(101)-oriented alpha-cristobalite SiO₂ with 4.9 Q3 Si-OH surface sites per nm², band of the Si-O stretch of O bonded to B and Si (mixed with the bend of OH bonded to Si; motion of the slab's own bonds; one mode per cell) at the reacting site after the step O-H* + BCl3 → O-BCl2* + HCl, A_cell = 1.6 nm² by DFT (PBEsol) (remark: not checked against measurements; the product may have lower forms; rough, from few k-points) -> in-plane IR intensity per cell (x + y) 230 km/mol